DFT results

Calculations on Te$_2$O$_5$ in P2$_1$ with r2SCAN meta-GGA yield a calculated band gap of 2.42 eV.
Calculations on Bi$_4$SrTe$_4$ in P$\bar{3}$m1 with r2SCAN+rVV10 yield a net magnetic moment of 0.00 μB per atom.
With HSE06 hybrid DFT, we obtain for Nb$_3$BiLa$_{12}$O$_{28}$ in Pm a calculated band gap with spin-orbit coupling of 3.80 eV and an energy above competing phases of 4 meV/atom.
With r2SCAN meta-GGA, we obtain for RhAl2 in I4/mmm a density of 6.22 g/cm³, an energy above competing phases of 43 meV/atom, a cohesive energy of 5.04 eV/atom and a states at Fermi level of 0.26 per eV per atom.
With r2SCAN meta-GGA, we obtain for a (010)-oriented surface of Nb$_2$AgSe$_4$ in Pnnm a surface energy of 0.35 J/m².
Calculations on the neutral $\mathrm{V_{O}}$ defect in PaK$_2$SbO$_6$ in Fm$\bar{3}$m (at the O-rich extreme) with r2SCAN meta-GGA yield a formation energy of 4.16 eV.
With r2SCAN meta-GGA, we obtain for InSi$_{32}$Sb$_8$ in R$\bar{3}$m a share of the equilibrium shape on its main form of face of 85 %, a flatness of the equilibrium shape of 11.15 and an elongation of the equilibrium shape of 1.
With r2SCAN meta-GGA, we obtain for Pt$_5$RhGe$_2$ in I422 a density of 16.93 g/cm³, an energy above competing phases of 49 meV/atom, a cohesive energy of 5.50 eV/atom and a states at Fermi level of 0.71 per eV per atom.